Calculations on 2H-barium nickel trioxide [P6_3/mmc] with HISS+SOC yield a shear modulus (Hill average) of 28.90 GPa, a Young's modulus (Hill average) of 79.38 GPa, an elastic constant C11 of 181.7 GPa, an elastic constant C12 of 69.42 GPa, an elastic constant C13 of 34.68 GPa and an elastic constant C33 of 314.5 GPa.

With PBEsol, we obtain for chalcopyrite CdSb2Si a shear modulus (Hill average) of 24.27 GPa, a Young's modulus (Hill average) of 62.90 GPa, an elastic constant C11 of 75.13 GPa, an elastic constant C12 of 39.46 GPa and an elastic constant C13 of 41.07 GPa.

Calculations on monoclinic Ba4Cd3O4S4Zn [Cm] with SevenNet-0+D3(BJ) (machine-learned potential) yield a shear modulus (Hill average) of 18.93 GPa, a Young's modulus (Hill average) of 51.04 GPa, a highest zone-centre vibration of the computed cell of 520.0 cm⁻¹, an energy of mixing from BaCdOS and BaZnOS in the P63mc structure of 0.493 meV/atom, a Poisson's ratio (Hill average) of 0.348 and a longitudinal speed of sound in a polycrystal of 4.010 km/s.

Calculations on tetragonal CuS2Zn [P-4m2] with LDA yield a shear modulus (Hill average) of 23.32 GPa, a Young's modulus (Hill average) of 64.49 GPa, a Poisson's ratio (Hill average) of 0.383, a longitudinal speed of sound in a polycrystal of 5.216 km/s, a transverse speed of sound in a polycrystal of 2.274 km/s and an elastic Debye temperature of 293.0 K.

Calculations on cubic Ca2NH (dicalcium nitride hydride) [Fd-3m] with r2SCAN yield a shear modulus (Hill average) of 43.35 GPa, a Young's modulus (Hill average) of 104.4 GPa, an elastic constant C11 of 105.0 GPa, an elastic constant C12 of 35.68 GPa, an elastic constant C44 of 50.34 GPa and a Poisson's ratio (Hill average) of 0.204.

Calculations on orthorhombic Be2N3Sb [Cmc2_1] with r2SCAN yield a shear modulus (Hill average) of 123.4 GPa, a Young's modulus (Hill average) of 299.3 GPa, a Poisson's ratio (Hill average) of 0.213, a longitudinal speed of sound in a polycrystal of 8.080 km/s, a transverse speed of sound in a polycrystal of 4.879 km/s and an elastic Debye temperature of 752.8 K.

Calculations on orthorhombic CuSSb [Pnma] with SevenNet-0 (machine-learned potential) yield a shear modulus (Hill average) of 10.58 GPa, a Young's modulus (Hill average) of 29.70 GPa, a Poisson's ratio (Hill average) of 0.403, a longitudinal speed of sound in a polycrystal of 3.515 km/s, a transverse speed of sound in a polycrystal of 1.417 km/s and an elastic Debye temperature of 168.4 K.

Calculations on rhombohedral Al3Cu4 [R3] with EAM (force field) yield a shear modulus (Hill average) of 25.26 GPa, a Young's modulus (Hill average) of 69.57 GPa, an elastic constant C11 of 140.2 GPa, an elastic constant C12 of 77.00 GPa, an elastic constant C13 of 65.46 GPa and an elastic constant C33 of 151.9 GPa.

With SevenNet-l3i5 (machine-learned potential), we obtain for hexagonal MoNi3 [P6_3/mmc] a shear modulus (Hill average) of 39.81 GPa, a Young's modulus (Hill average) of 112.8 GPa, an elastic constant C11 of 272.7 GPa, an elastic constant C12 of 227.1 GPa, an elastic constant C13 of 169.3 GPa and an elastic constant C33 of 371.8 GPa.

Calculations on rhombohedral Mo2Ru5 [R-3m] with PET-OMat-S (machine-learned potential) yield a shear modulus (Hill average) of 128.2 GPa, a Young's modulus (Hill average) of 332.8 GPa, an elastic constant C11 of 469.6 GPa, an elastic constant C12 of 193.9 GPa, an elastic constant C13 of 157.3 GPa and an elastic constant C33 of 514.6 GPa.

With PET-OMat-S (machine-learned potential), we obtain for tetragonal HfIrSb [P-42m] a shear modulus (Hill average) of 62.31 GPa, a Young's modulus (Hill average) of 163.3 GPa, an elastic constant C11 of 233.0 GPa, an elastic constant C12 of 101.9 GPa, an elastic constant C13 of 100.4 GPa and an elastic constant C33 of 221.8 GPa.

Calculations on monoclinic Lu2Ge2O7 (lutetium digermanate) [C2/m] with r2SCAN yield a shear modulus (Hill average) of 52.95 GPa, a Young's modulus (Hill average) of 140.8 GPa, a Poisson's ratio (Hill average) of 0.330, a longitudinal speed of sound in a polycrystal of 5.571 km/s, a transverse speed of sound in a polycrystal of 2.809 km/s and an elastic Debye temperature of 392.3 K.

With PET-OMAD-S (machine-learned potential), we obtain for orthorhombic AlGa4N8ScY2 [Amm2] a shear modulus (Hill average) of 57.32 GPa, a Young's modulus (Hill average) of 152.3 GPa, a highest zone-centre vibration of the computed cell of 686.2 cm⁻¹, a Poisson's ratio (Hill average) of 0.328, a longitudinal speed of sound in a polycrystal of 6.625 km/s and a transverse speed of sound in a polycrystal of 3.350 km/s.

With SevenNet-0 (machine-learned potential), we obtain for Si6CSn4Ge [P1] a shear modulus (Hill average) of 22.83 GPa, a Young's modulus (Hill average) of 61.43 GPa, a highest zone-centre vibration of the computed cell of 553.5 cm⁻¹, an energy of mixing from Si6CGe5 and Si6CSn5 in the C2 structure of 3.940 meV/atom, a Poisson's ratio (Hill average) of 0.345 and a longitudinal speed of sound in a polycrystal of 4.657 km/s.

Calculations on Ni3Al2AgCu9 [Cm] with EAM (force field) yield a shear modulus (Hill average) of 26.95 GPa, a Young's modulus (Hill average) of 74.22 GPa, a highest zone-centre vibration of the computed cell of 326.6 cm⁻¹, an energy of mixing from NiAgCu3 and NiAlCu3 in the R3m structure of 1.439 meV/atom, a Poisson's ratio (Hill average) of 0.377 and a longitudinal speed of sound in a polycrystal of 4.161 km/s.

Calculations on Y4Au4Si3Ge [Cm] with r2SCAN yield a shear modulus (Hill average) of 48.66 GPa, a Young's modulus (Hill average) of 125.7 GPa, an energy of mixing from YAuSi and YAuGe in the P63mc structure of 4.760 meV/atom, a Poisson's ratio (Hill average) of 0.291, a longitudinal speed of sound in a polycrystal of 4.358 km/s and a transverse speed of sound in a polycrystal of 2.365 km/s.

Calculations on monoclinic Cd3Hg2S2Se3 [Cm] with PET-MAD-S 1.6 (machine-learned potential) yield a shear modulus (Hill average) of 14.28 GPa, a Young's modulus (Hill average) of 39.19 GPa, a highest zone-centre vibration of the computed cell of 271.1 cm⁻¹, an energy of mixing from Cd3Hg2Se5 and Cd3Hg2S5 in the Imm2 structure of 6.786 meV/atom, a Poisson's ratio (Hill average) of 0.372 and a longitudinal speed of sound in a polycrystal of 3.357 km/s.

With MEAM (force field), we obtain for tetragonal Co2FeNi [P4mm] a shear modulus (Hill average) of 75.17 GPa, a Young's modulus (Hill average) of 199.8 GPa, an elastic constant C11 of 338.2 GPa, an elastic constant C12 of 90.21 GPa, an elastic constant C13 of 153.4 GPa and an elastic constant C33 of 278.8 GPa.

Calculations on W4Mo3 [R3m] with EAM (force field) yield a shear modulus (Hill average) of 142.3 GPa, a Young's modulus (Hill average) of 367.4 GPa, an elastic constant C11 of 480.3 GPa, an elastic constant C12 of 197.8 GPa, an elastic constant C13 of 201.8 GPa and an elastic constant C33 of 480.0 GPa.

With PET-OMAD-S (machine-learned potential), we obtain for tetragonal Al4CuRu [P4/mmm] a shear modulus (Hill average) of 38.75 GPa, a Young's modulus (Hill average) of 103.4 GPa, an elastic constant C11 of 151.8 GPa, an elastic constant C12 of 78.11 GPa, an elastic constant C13 of 81.76 GPa and an elastic constant C33 of 149.7 GPa.

With SevenNet-l3i5 (machine-learned potential), we obtain for monoclinic Co2Ni6Pd [C2/m] a shear modulus (Hill average) of 82.48 GPa, a Young's modulus (Hill average) of 220.2 GPa, a Poisson's ratio (Hill average) of 0.335, a longitudinal speed of sound in a polycrystal of 5.969 km/s, a transverse speed of sound in a polycrystal of 2.975 km/s and an elastic Debye temperature of 441.4 K.

With PET-OMat-S (machine-learned potential), we obtain for trigonal AgCo [P-3m1] a shear modulus (Hill average) of 40.42 GPa, a Young's modulus (Hill average) of 109.3 GPa, an elastic constant C11 of 198.8 GPa, an elastic constant C12 of 112.1 GPa, an elastic constant C13 of 72.82 GPa and an elastic constant C33 of 194.2 GPa.

Calculations on monoclinic CdHf2MgPt3 [Pm] with PET-MAD-S 1.6 (machine-learned potential) yield a shear modulus (Hill average) of 42.44 GPa, a Young's modulus (Hill average) of 114.9 GPa, a highest zone-centre vibration of the computed cell of 316.6 cm⁻¹, an energy of mixing from Mg2Hf2Pt3 and Cd2Hf2Pt3 in the R3m structure of -7.327 meV/atom, a Poisson's ratio (Hill average) of 0.353 and a longitudinal speed of sound in a polycrystal of 3.705 km/s.

With rVV10, we obtain for monoclinic ClCoSe [C2/m] (remark: doubtful: it relaxed to a cell whose proportions differ from the given one's by over 8%) a shear modulus (Hill average) of 21.64 GPa, a Young's modulus (Hill average) of 55.34 GPa and a Poisson's ratio (Hill average) of 0.279.

With PET-OMat-S+D3(BJ) (machine-learned potential), we obtain for monoclinic Pt4Rb2S5Se [Cm] a shear modulus (Hill average) of 16.70 GPa, a Young's modulus (Hill average) of 42.76 GPa, a highest zone-centre vibration of the computed cell of 344.4 cm⁻¹, an energy of mixing from RbPt2Se3 and RbPt2S3 in the R-3m structure of 2.321 meV/atom, a Poisson's ratio (Hill average) of 0.280 and a longitudinal speed of sound in a polycrystal of 2.821 km/s.

With r2SCAN, we obtain for MoIr3Co2 [P-1] (remark: doubtful) a shear modulus (Hill average) of 152.9 GPa, a Young's modulus (Hill average) of 389.6 GPa, a Poisson's ratio (Hill average) of 0.274, a longitudinal speed of sound in a polycrystal of 5.493 km/s, a transverse speed of sound in a polycrystal of 3.064 km/s and an elastic Debye temperature of 427.2 K.

With PBEsol, we obtain for monoclinic Al4GaLa3O12 [Cm] a shear modulus (Hill average) of 54.10 GPa, a Young's modulus (Hill average) of 140.6 GPa, a highest zone-centre vibration of the computed cell of 773.9 cm⁻¹, a Poisson's ratio (Hill average) of 0.299, a longitudinal speed of sound in a polycrystal of 6.146 km/s and a transverse speed of sound in a polycrystal of 3.291 km/s.

Calculations on orthorhombic Mg2Sc4SiSn3 [Amm2] with PET-OMat-S (machine-learned potential) yield a shear modulus (Hill average) of 40.85 GPa, a Young's modulus (Hill average) of 102.7 GPa, a highest zone-centre vibration of the computed cell of 299.4 cm⁻¹, an energy of mixing from MgSc2Sn2 and MgSc2Si2 in the P4/mbm structure of 20.73 meV/atom, a Poisson's ratio (Hill average) of 0.258 and a longitudinal speed of sound in a polycrystal of 5.244 km/s.

Calculations on Mg2AgGaSe4 [I-42m] with PET-OMat-S (machine-learned potential) yield a shear modulus (Hill average) of 15.54 GPa, a Young's modulus (Hill average) of 41.95 GPa, an elastic constant C11 of 60.15 GPa, an elastic constant C12 of 39.88 GPa, an elastic constant C13 of 40.57 GPa and an elastic constant C33 of 56.35 GPa.

Calculations on Cs2Rb2Cd4SbAs3 [I4mm] with MACE-MPA-0 (machine-learned potential) yield a shear modulus (Hill average) of 9.89 GPa, a Young's modulus (Hill average) of 24.98 GPa, a highest zone-centre vibration of the computed cell of 146.5 cm⁻¹, an energy of mixing from CsRbCd2Sb2 and CsRbCd2As2 in the P4mm structure of 8.178 meV/atom, a Poisson's ratio (Hill average) of 0.263 and a longitudinal speed of sound in a polycrystal of 2.479 km/s.

Calculations on orthorhombic AgCuIn4Sb2Se4 [C222] with PET-MAD-S 1.6 (machine-learned potential) yield a shear modulus (Hill average) of 16.69 GPa, a Young's modulus (Hill average) of 44.89 GPa, a highest zone-centre vibration of the computed cell of 198.1 cm⁻¹, a Poisson's ratio (Hill average) of 0.345, a longitudinal speed of sound in a polycrystal of 3.522 km/s and a transverse speed of sound in a polycrystal of 1.713 km/s.

With PET-OMat-S (machine-learned potential), we obtain for MoPt8 [I4/mmm] a shear modulus (Hill average) of 78.81 GPa, a Young's modulus (Hill average) of 213.7 GPa, an elastic constant C11 of 353.4 GPa, an elastic constant C12 of 170.3 GPa, an elastic constant C13 of 213.4 GPa and an elastic constant C33 of 323.0 GPa.